tetragonal ScGaN<sub>2</sub> [#123], at 3 GPa
functional: r²SCAN
average volume per atom: 10.4 Å^3/atom

orthorhombic PdZnAl<sub>6</sub> [#47], -3% uniaxial strain along [100]
functional: GGA-PBE
average volume per atom: 15.7 Å^3/atom